First-principles data

At the DFT (r2SCAN) level, a sheet of NbOBrI shows a calculated VBM–CBM gap of 1.16 eV. According to hybrid DFT (HSE06), S4 Sb1 V1 (space group No. 187) has a maximum site-projected spin moment of 1.246 Bohr magnetons.